DFT results

amorphous Ge14Se47Te39 was studied in r²SCAN with HSE06's shift (remark: a learned potential made the glass), where its refractive index at 1550 nm equals 3.429. amorphous Si49C40N11 (ρ = 2.800 g/cm³) was studied in r²SCAN+rVV10 (remark: a learned potential made the glass), where its optical relative permittivity ε_opt equals 7.16 and its static dielectric constant ε_0 equals 12.5. amorphous C53B47 (ρ = 2.710 g/cm³) was studied in r²SCAN+rVV10 (remark: a learned potential made the glass), where its isochoric specific heat capacity from harmonic phonons at 500 K equals 1.47 kJ/(kg K) and its isochoric specific heat capacity from harmonic phonons at 600 K equals 1.63 kJ/(kg K). Within r²SCAN+rVV10, amorphous Ga63Zn32Mg5 oxide (remark: a learned potential made the glass) is found to have a mean Born effective charge (BEC) on gallium atoms of 2.86 e, a mean Born effective charge (BEC) on magnesium atoms of 2.13 e, a mean Born effective charge (BEC) on oxygen atoms of -1.96 e and a mean Born effective charge (BEC) on zinc atoms of 2.10 e.